DFT results

r2SCAN+rVV10//rev-vdW-DF2 gives detachment of the CH2CHCHCHCHCH ring from Ru(cyclo[CH2CHCHCHCHCH])(CO)3* on Ru(10-11), with the ring and Ru(CO)3 both remaining adsorbed (remark: the same calculation in rev-vdW-DF2 missed its lab check; an adsorbate's ring lies on the surface, and has nearly left its metal; the barrier may be too low, as DFT didn't follow the whole path; the barrier may be far too high, as the path may not begin at the reactant's lowest pose) an activation barrier relative to the adsorbed reactant of 0.60 eV.
r2SCAN+rVV10//rev-vdW-DF2 gives the elementary step SiHCl3* → SiHCl2* + Cl* on NiSi(111) (Ni/Si termination, CH2CHCH2 precoverage 1.7 nm⁻²) (1.16 nm² of surface per periodic cell) (remark: the same calculation in rev-vdW-DF2 missed its lab check on clean surfaces' barriers; the saddle is mainly another motion than the bond's breaking) an activation barrier relative to the adsorbed reactant of 0.16 eV, an E_TS − E(separately adsorbed products) of 1.80 eV and a transition-state destabilization relative to the clean surface, both energies referenced to the gas (positive = less stable) of -0.58 eV.
optB88-vdW//rev-vdW-DF2 predicts that scission of surface-bound CHCCHCHC into surface-bound CHCHC and CHC on Ir(100) (remark: the same calculation in rev-vdW-DF2 missed its lab check) has an activation barrier relative to the adsorbed reactant of 1.64 eV.
rev-vdW-DF2 predicts that the transfer of one hydrogen atom from (CH3)3CNH2* to the surface, leaving (CH3)3CNH*, on Mo(110) initially covered with 2.3 Cp rings/nm² (1.75 nm² of surface per periodic cell) (remark: this method missed its lab check on clean surfaces' barriers) has an activation barrier relative to the adsorbed reactant of 0.72 eV.
rev-vdW-DF2 predicts that the reaction Ni(EtCp)* → Ni* + (EtCp)* on Al-terminated Ni2Al3(10-11) (remark: this method missed its lab check; the surface itself rearranges; DFT didn't follow the whole path) has an activation barrier relative to the adsorbed reactant of 1.77 eV.
r2SCAN+rVV10//rev-vdW-DF2 predicts that dissociation of adsorbed AlHF2 into AlHF* and F* on Al-terminated NiAl(100) (remark: the same calculation in rev-vdW-DF2 missed its lab check) has an activation barrier relative to the adsorbed reactant of 0.58 eV and a transition-state energy referenced to the vapor-phase reactant of -2.31 eV.
optB88-vdW//rev-vdW-DF2 predicts that the reaction Al(N(CH3)2)3* → Al(N(CH3)2)2* + N(CH3)2* on Al-terminated RuAl(100) precovered with 1.9 chd per nm² (1.61 nm² cell, chd: 1,3-cyclohexadiene) (remark: the same calculation in rev-vdW-DF2 missed its lab check on clean surfaces' barriers; the layer rearranges into a higher form than its reference, and a lower one may exist) has an activation barrier relative to the adsorbed reactant of 0.67 eV, a transition-state energy referenced to the vapor-phase reactant of -0.92 eV and a transition-state destabilization relative to the clean surface, both energies referenced to the gas (positive = less stable) of 1.35 eV.
RPBE//rev-vdW-DF2 gives SiF3CH3* → CH3* + SiF3* on Co/Si-terminated CoSi2(110) (remark: DFT didn't follow the whole path; the reactant is unbound in this method, so this means little) an activation barrier relative to the adsorbed reactant of 1.44 eV.
optB88-vdW//rev-vdW-DF2 predicts that the bond-breaking step CHCHCHC* → C2H2* + CHC* on C54-TiSi2(131) (a < b < c) terminated in Si/Ti (remark: the same calculation in rev-vdW-DF2 missed its lab check) has an activation barrier relative to the adsorbed reactant of 1.85 eV.
rev-vdW-DF2 predicts that the elementary step Al(CH3CH(CH2)CH3)3F(ads) → Al(CH3CH(CH2)CH3)3(ads) + F(ads) on ZrAl3(110) (D0₂₃ structure, Al termination) (remark: this method missed its lab check; only an estimate, as no saddle converged; a reactant or product has no intact minimum) has an activation barrier relative to the adsorbed reactant of 0.80 eV.
r2SCAN+rVV10//rev-vdW-DF2 predicts that the reaction HCOOH* → HCO* + OH* on Rh(111) precovered with 2.5 Me-amd per nm² (1.57 nm² cell, Me-amd: N,N'-dimethylacetamidinate) (remark: the same calculation in rev-vdW-DF2 missed its lab check on clean surfaces' barriers; the barrier may be too high, as the path starts above the reactants' lowest state; the slab's lower magnetic state isn't used) has an activation barrier relative to the adsorbed reactant of 0.35 eV and an E_TS − E(separately adsorbed products) of 0.66 eV.
rev-vdW-DF2 gives the reaction Al(acac)I* → AlI* + acac* on Al/Cu-terminated η2-CuAl(001) (axes b < c < a) (acac: acetylacetonate) (remark: this method missed its lab check) an activation barrier relative to the adsorbed reactant of 1.64 eV.
optB88-vdW//rev-vdW-DF2 gives HfH(NH2)F(ads) → HfH(NH2)(ads) + F(ads) on HfN(100) with mixed Hf/N termination (remark: the same calculation in rev-vdW-DF2 missed its lab check) an activation barrier relative to the adsorbed reactant of 1.02 eV.